Computed values

* triclinic In₃Hg₂Li₃Se₆S₂ in #1: HSE E_f -0.84 eV per atom
* tetragonal TaZr₂Ge₂ in #127: MS-PBEl density of states within about 0.2 eV of the Fermi energy 0.421 states/eV per atom
* monoclinic ordered Si₀.₅Ge₂.₅C₂ in #8: PET-OMat-S (machine-learned potential) speed of sound (longitudinal, polycrystalline) 7.255 km/s, transverse elastic wave velocity in the polycrystal 4.488 km/s, Debye temperature from elastic constants 618.5 K
* trigonal Pt₄SnS₇Se₃ in #156, Bi at the Pt position (site 3 of 4), substitution level 1/12: LDA theoretical HOMO-LUMO energy gap ΔE_HL 0.000 eV
* trigonal TlYGeBr₆ in #149, neutral vacancy on the Br sublattice, 27-atom supercell, elemental reference states: r²SCAN E_f 3.20 eV
* NpAl4 in Imma, (100) surface, 4.4 Å film: PBEsol+SOC (remark: not the ground state) surface energy γ 1.47 J/m2
* trigonal Zn₇CdS₇Se in #156: r²SCAN lattice parameter along the a axis 3.860 angstrom, cell length c 25.52 angstrom
* tetragonal PdNbTi₂ in #123, (1 1 0) slab, d_slab = 11.2 Å: r2SCAN+SOC work function Φ 4.19 eV